Computed values

PBEsol+D3 gives In2B2AsP3 (space group Fmm2) (remark: doubtful: it includes the strain energy of another functional's geometry) an energy of mixing from InBAs2 and InBP2 in the P-4m2 structure of 1.852 meV/atom.